We ran derived from AMSET without the carriers' screening of phonons (r2SCAN's bands fitted to HSE06's, with spin-orbit coupling), and from the phonons' Boltzmann equation (r2SCAN+rVV10) on Cu$_{2}$MgSnTe$_{4}$ (I$\bar{4}$2m) and found that its ZT_max (p-type, T = 900 K, κ$_{ph}$ scaled from 300 K) is 1.228. When Al$_{2}$Se$_{6}$Zn$_{3}$ (R3) is calculated with derived from AMSET without the carriers' screening of phonons (r2SCAN's bands fitted to HSE06's, with spin-orbit coupling), and from the phonons' Boltzmann equation (r2SCAN), the ZT_max (p-type, T = 900 K, κ$_{ph}$ scaled from 300 K) is 0.238. When Bi$_{3}$S$_{6}$Sc (P2$_{1}$/m) (temperature: 900, bands: hse06, carriers: holes, doping: 19) is calculated with derived from AMSET without the carriers' screening of phonons (r2SCAN's bands fitted to HSE06's, with spin-orbit coupling), and from the phonons' Boltzmann equation (r2SCAN+rVV10), the ZT_max (p-type, T = 900 K, κ$_{ph}$ scaled from 300 K) is 0.555. We ran derived from AMSET without the carriers' screening of phonons (r2SCAN's bands fitted to HSE06's, with spin-orbit coupling), and from the phonons' Boltzmann equation (r2SCAN+rVV10) on Ba$_{3}$P$_{4}$Sn$_{2}$ (P2$_{1}$/c) and found that its ZT_max (p-type, T = 900 K, κ$_{ph}$ scaled from 300 K) is 0.259. We ran derived from AMSET without the carriers' screening of phonons (r2SCAN's bands fitted to HSE06's, with spin-orbit coupling), and from the phonons' Boltzmann equation (r2SCAN+rVV10) on tungsten(IV) telluride (WTe$_{2}$) (R3m) and found that its ZT_max (p-type, T = 900 K, κ$_{ph}$ scaled from 300 K) is 0.646. We ran derived from AMSET without the carriers' screening of phonons (r2SCAN's bands fitted to HSE06's, with spin-orbit coupling), and from the phonons' Boltzmann equation (r2SCAN+rVV10) on AsBO$_{3}$Sr$_{3}$ (P6$_{3}$/mmc) and found that its ZT_max (p-type, T = 900 K, κ$_{ph}$ scaled from 300 K) is 0.264. When ordered Ga$_{0.2}$Al$_{0.8}$Sb (I$\bar{4}$) (temperature: 300) is calculated with derived from AMSET without the carriers' screening of phonons (r2SCAN's bands fitted to HSE06's, with spin-orbit coupling), and from the phonons' Boltzmann equation (r2SCAN+rVV10), the ZT_max (p-type, T = 900 K, κ$_{ph}$ scaled from 300 K) is 0.317. When double perovskite barium indium tantalate is calculated with derived from AMSET without the carriers' screening of phonons (r2SCAN's bands fitted to HSE06's, with spin-orbit coupling), and from the phonons' Boltzmann equation (r2SCAN), the ZT_max (p-type, T = 900 K, κ$_{ph}$ scaled from 300 K) is 0.283.